Calculated properties

Compound  Symmetry  Functional  Static dielectric constant  experiment
Ba2EuTaO6  R-3  r²SCAN and HSE06  37.0  Ba2EuTaO6 (phase not stated): static permittivity = 38.8 (ceramic, microwave frequency)
Nb2Ni3S8  Pbam  r2SCAN  15.6  -
pseudobrookite-type TiGa2O5  -  r2SCAN  28.0  -
SrCaO2  I41/amd  r2SCAN  20.1  -
Ba3SrTe4  Cmmm  r²SCAN and r²SCAN+rVV10  11.1  -
VMgAgO4  Pnma  r2SCAN  18.5  -
CdMgSeS  P3m1  r²SCAN and r²SCAN+rVV10  7.8  -
V4Ca6BaO17  R-3m  r2SCAN  18.2  -